{"formula": "VRh6Pd", "sg": "P4/mmm", "xc": "r²SCAN", "theoretical band gap [eV]": 0.00}
{"formula": "Au3Mg9Y", "sg": "C2/m", "xc": "r²SCAN", "theoretical band gap [eV]": 0.00}
{"formula": "Br6InRbU", "sg": "P-31c", "xc": "HSE", "theoretical band gap [eV]": 2.52}
{"formula": "Br5FeRb3", "sg": "Ibam", "xc": "HSE", "theoretical band gap [eV]": 3.58}
{"formula": "Fe11WY", "sg": "Imm2", "xc": "r²SCAN", "theoretical band gap [eV]": 0.00}
{"formula": "AgZnTe2", "sg": "I-42d", "xc": "HSE", "theoretical band gap [eV]": 0.00}
{"formula": "AgScSi", "sg": "Pnma", "xc": "HSE", "theoretical band gap [eV]": 0.00}
{"formula": "Cs3F5Mn", "sg": "I4/mcm", "xc": "HSE", "theoretical band gap [eV]": 5.34}
{"formula": "AgF5Zr", "sg": "Immm", "xc": "GW (G0W0@r²SCAN)", "theoretical band gap [eV]": 6.58}
{"formula": "CrPaO5", "sg": "C2", "xc": "HSE", "theoretical band gap [eV]": 2.00}
{"formula": "AgO3Sb", "sg": "C2/m", "xc": "r²SCAN", "theoretical band gap [eV]": 0.66, "measured": "AgO3Sb (phase not stated): band gap = 2.58 eV"}
{"formula": "C2Y3", "sg": "R-3c", "xc": "r²SCAN", "theoretical band gap [eV]": 0.00}